First-principles data

rSCAN gives a (311)-oriented surface of antifluorite Mg2Si (thickness t = 17.2 Å) an ionization potential (IP) of 3.91 eV.
HSE12+SOC gives a (100)-oriented surface of ordered ZnSe0.4Te0.6 (Imm2) (thickness t = 4.2 Å) an ionization potential (IP) of 6.24 eV.